Simulation summary

[r²SCAN+rVV10] AbA BcB-stacked MoSe2 bilayer at 0° twist, in-plane lattice strained -4% along both axes, site letters run upward, cations lowercase and anions uppercase (remark: not checked against measurements): valence band edge Ev(K) relative to the vacuum above the top surface = -5.408 eV, proportion of the valence-band-edge state localised in layer 1 from the bottom = 0.00 %, proportion of the valence-band-edge state localised in layer 2 from the bottom = 100 %, conduction-band minimum (CBM) located 0.56 of the way from Γ to K, measured from the upper-surface vacuum level = -4.062 eV, fraction of the CBM state localized on layer 1 from the bottom = 55 %, fraction of the CBM state localized on layer 2 from the bottom = 45 %
[optB86b-vdW] AbA/BcB/CaC/AbA/BcB/CaC/AbA-stacked 7-layer MoS2, stacking listed bottom to top, anions in uppercase (remark: not checked against measurements): energy of the valence band top measured from the vacuum level above = -5.590 eV, conduction band edge Ec relative to the vacuum level on the upper side = -4.778 eV
[HSE06 on r²SCAN+rVV10 geometries] 5-layer stack of WSe2 in AbA BaB AcA CaC AcA stacking, stacking listed bottom to top, anions in uppercase (remark: not checked against measurements): VB edge position at Γ relative to E_vac on the upper side = -5.255 eV, proportion of the valence-band-edge state localised in layer 1 from the bottom = 3 %, proportion of the valence-band-edge state localised in layer 2 from the bottom = 18 %, proportion of the valence-band-edge state localised in layer 3 from the bottom = 39 %, proportion of the valence-band-edge state localised in layer 4 from the bottom = 32 %, proportion of the valence-band-edge state localised in layer 5 from the bottom = 7 %
[rev-vdW-DF2 with spin-orbit coupling] van der Waals heterostructure of monolayer WSe2 on polar monolayer Ga2Se3 (α-In2Se3 structure), 2×2 overlayer on a (√3×√3)R30° polar substrate strained to fit, tetrahedral side up, substrate P↑ (toward WSe2) (remark: not checked against measurements): valence band maximum relative to the vacuum above (at K in the supercell's folded zone) = -5.090 eV, proportion of the valence-band-edge state localised in layer 1 from the bottom = 0.00 %, proportion of the valence-band-edge state localised in layer 2 from the bottom = 100 %, energy of the conduction band bottom at the supercell zone center relative to the top-side vacuum = -4.081 eV, fraction of the CBM state localized on layer 1 from the bottom = 93 %, fraction of the CBM state localized on layer 2 from the bottom = 7 %
[r²SCAN+rVV10] 1L-WS2 on 2L-MoS2 (AbA BaB AbA stacking), bottom-up stacking notation, uppercase anions, strained into a commensurate 1×1 cell (remark: not checked against measurements): VB edge position at Γ relative to E_vac on the upper side = -5.533 eV, proportion of the valence-band-edge state localised in layer 1 from the bottom = 14 %, proportion of the valence-band-edge state localised in layer 2 from the bottom = 52 %, proportion of the valence-band-edge state localised in layer 3 from the bottom = 34 %, E_CBM(K) − E_vac (top side) = -4.359 eV, fraction of the CBM state localized on layer 1 from the bottom = 0.00 %
[optB86b-vdW] bilayer SnS2 stacked AbC AcB with one layer rotated in plane by 180°, vertical pressure Pz = 1 GPa, site labels in bottom-up order, uppercase anions (remark: not checked against measurements): energy of the valence band top measured from the vacuum level above = -6.842 eV, conduction band edge Ec relative to the vacuum level on the upper side = -5.472 eV
[r²SCAN+rVV10] a 5-layer stack of BN in Ab Bc Ca Ac Ca stacking, sites lettered from the bottom, anions in capitals (remark: not checked against measurements): valence band edge Ev(K) relative to the vacuum above the top surface = -5.849 eV, proportion of the valence-band-edge state localised in layer 1 from the bottom = 100 %, proportion of the valence-band-edge state localised in layer 2 from the bottom = 0.00 %, proportion of the valence-band-edge state localised in layer 3 from the bottom = 0.00 %, proportion of the valence-band-edge state localised in layer 4 from the bottom = 0.00 %, proportion of the valence-band-edge state localised in layer 5 from the bottom = 0.00 %
[rev-vdW-DF2] bilayer of α-In2Se3-type In2S3 (fourfold side down) in AbBcA BaAcB stacking, stacking listed bottom to top, anions in uppercase (remark: not checked against measurements; rough, as the gap is nearly or fully closed; a layer's own planes slip at some shifts, so it may keep its form only by symmetry): energy of the valence band top measured from the vacuum level above = -7.191 eV, conduction band edge Ec relative to the vacuum level on the upper side = -7.193 eV
[optB86b-vdW] 2L α-In2Se3 (AcBbA/BcCaB, tetrahedral sides inward), stacking listed bottom to top, anions in uppercase (remark: not checked against measurements; a layer's own planes slip at some shifts, so it may keep its form only by symmetry): energy of the valence band top measured from the vacuum level above = -6.437 eV, conduction band edge Ec relative to the vacuum level on the upper side = -5.947 eV
[optB86b-vdW] a bilayer of PtSSe (S-Pt-Se from the bottom) on H-MoTe2 in AbA BaC stacking, sites lettered from the bottom, anions in capitals, strained to a common lattice (remark: not checked against measurements): energy of the valence band top measured from the vacuum level above = -4.774 eV, conduction band edge Ec relative to the vacuum level on the upper side = -4.312 eV
[DFT-LDA] parallel bilayer of SnS2 on H-MoTe2 in AbA CaB stacking, bottom-up stacking notation, uppercase anions, strained into a commensurate 1×1 cell (remark: not checked against measurements; rough, as the gap is nearly or fully closed): energy of the valence band top measured from the vacuum level above = -5.354 eV, conduction band edge Ec relative to the vacuum level on the upper side = -5.339 eV
[rev-vdW-DF2] monolayer BN on a polar monolayer of CuInP2Se6, √7×√7 on 1×1 cells, rotated by 19°, the polar layer strained to fit, the polar layer's dipole away from BN, which lies on its side without the Cu (remark: not checked against measurements): energy of the valence band top measured from the vacuum level above = -5.920 eV, conduction band edge Ec relative to the vacuum level on the upper side = -5.184 eV
[HSE06 on r²SCAN+rVV10 geometries] 3-layer stack of MoSi2N4 in AbBcBbA BcCaCcB CbBaBbC stacking, stacking listed bottom to top, anions in uppercase (remark: not checked against measurements): VB edge position at Γ relative to E_vac on the upper side = -5.735 eV, proportion of the valence-band-edge state localised in layer 1 from the bottom = 87 %, proportion of the valence-band-edge state localised in layer 2 from the bottom = 12 %, proportion of the valence-band-edge state localised in layer 3 from the bottom = 1 %, E_CBM(K) − E_vac (top side) = -3.493 eV, fraction of the CBM state localized on layer 1 from the bottom = 0.00 %
[HSE06 on r²SCAN+rVV10 geometries] bilayer MoSe2 (bottom)/MoSSe (top, Se-Mo-S going up) with stacking sequence AbA CaC, bottom-up stacking notation, uppercase anions, strained into a commensurate 1×1 cell (remark: not checked against measurements): VB edge position at Γ relative to E_vac on the upper side = -6.270 eV, proportion of the valence-band-edge state localised in layer 1 from the bottom = 24 %, proportion of the valence-band-edge state localised in layer 2 from the bottom = 76 %, E_CBM(K) − E_vac (top side) = -4.578 eV, fraction of the CBM state localized on layer 1 from the bottom = 0.00 %, fraction of the CBM state localized on layer 2 from the bottom = 100 %
[HSE06 on r²SCAN+rVV10 geometries] AbA/BcB/AbA/BaB/AbA-stacked 5-layer WS2, stacking listed bottom to top, anions in uppercase (remark: not checked against measurements): VB edge position at Γ relative to E_vac on the upper side = -5.513 eV, proportion of the valence-band-edge state localised in layer 1 from the bottom = 8 %, proportion of the valence-band-edge state localised in layer 2 from the bottom = 35 %, proportion of the valence-band-edge state localised in layer 3 from the bottom = 35 %, proportion of the valence-band-edge state localised in layer 4 from the bottom = 18 %, proportion of the valence-band-edge state localised in layer 5 from the bottom = 3 %
[optB86b-vdW] a parallel bilayer of InSe in AbbA BccB stacking, under a vertical pressure of 8 GPa, sites lettered from the bottom, anions in capitals (remark: not checked against measurements): energy of the valence band top measured from the vacuum level above = -5.515 eV, conduction band edge Ec relative to the vacuum level on the upper side = -4.767 eV
[HSE06 on r²SCAN+rVV10 geometries] bilayer of α-In2Se3-type Ga2Se3 (fourfold side down) in AbBcA BaAcB stacking, stacking listed bottom to top, anions in uppercase (remark: not checked against measurements): Ev relative to the top-surface vacuum level (maximum at k = 0.32 × ΓM from Γ) = -6.626 eV, proportion of the valence-band-edge state localised in layer 1 from the bottom = 0.00 %, proportion of the valence-band-edge state localised in layer 2 from the bottom = 100 %, CBM at Γ vs. vacuum (top surface) = -6.016 eV, fraction of the CBM state localized on layer 1 from the bottom = 96 %, fraction of the CBM state localized on layer 2 from the bottom = 4 %
[PBEsol with spin-orbit coupling] two-dimensional NbOBr2 monolayer with the NbOI2-type lattice, relaxed from an initially polar configuration at a biaxial strain of +2% (remark: not checked against measurements): valence band maximum relative to the vacuum above (at X) = -5.572 eV, E_CBM(Y) − E_vac (top side) = -4.683 eV
[DFT-LDA] antiparallel SnS2/GaS heterobilayer with AbbA CbA stacking (SnS2 on top), bottom-up stacking notation, uppercase anions, strained into a commensurate 1×1 cell (remark: not checked against measurements): energy of the valence band top measured from the vacuum level above = -6.247 eV, conduction band edge Ec relative to the vacuum level on the upper side = -5.334 eV
[GGA-PBEsol] single-layer NbOI2 with the NbOI2 structure, relaxed from an initially polar configuration at a biaxial strain of -2% (remark: not checked against measurements; it has no polar well): energy of the valence band top measured from the vacuum level above = -5.147 eV, conduction band edge Ec relative to the vacuum level on the upper side = -4.521 eV
[HSE06 on r²SCAN+rVV10 geometries] an SnS-type monolayer of GeSe, at +4% strain along the zigzag axis with the other axis held, relaxed from a polar start (remark: not checked against measurements): valence band maximum relative to the vacuum above (at 0.75 of the way from Γ to X) = -5.347 eV, conduction band minimum relative to the vacuum above (at 0.78 of the way from Γ to X) = -3.264 eV
[rev-vdW-DF2 with spin-orbit coupling] antiparallel bilayer of boron phosphide on MoS2 in AbA Ba stacking, bottom-up stacking notation, uppercase anions, strained into a commensurate 1×1 cell (remark: not checked against measurements): valence band edge Ev(K) relative to the vacuum above the top surface = -5.292 eV, proportion of the valence-band-edge state localised in layer 1 from the bottom = 2 %, proportion of the valence-band-edge state localised in layer 2 from the bottom = 98 %, E_CBM(K) − E_vac (top side) = -4.382 eV, fraction of the CBM state localized on layer 1 from the bottom = 66 %, fraction of the CBM state localized on layer 2 from the bottom = 34 %
[optB86b-vdW] AbbA CaB-stacked parallel HfSe2-on-GaSe heterobilayer, bottom-up stacking notation, uppercase anions, strained into a commensurate 1×1 cell (remark: not checked against measurements): energy of the valence band top measured from the vacuum level above = -5.679 eV, conduction band edge Ec relative to the vacuum level on the upper side = -5.127 eV
[rev-vdW-DF2 with spin-orbit coupling] monolayer GaSe-type AlS on a polar monolayer of CuInP2S6, √3×√3 on 1×1 cells, rotated by 30°, the polar layer strained to fit, the polar layer's dipole away from GaSe-type AlS, which lies on its side without the Cu (remark: not checked against measurements): valence band maximum relative to the vacuum above (at 0.73 of the way from Γ to M in the supercell's folded zone) = -6.344 eV, proportion of the valence-band-edge state localised in layer 1 from the bottom = 12 %, proportion of the valence-band-edge state localised in layer 2 from the bottom = 88 %, energy of the conduction band bottom at the supercell zone center relative to the top-side vacuum = -4.967 eV, fraction of the CBM state localized on layer 1 from the bottom = 98 %, fraction of the CBM state localized on layer 2 from the bottom = 2 %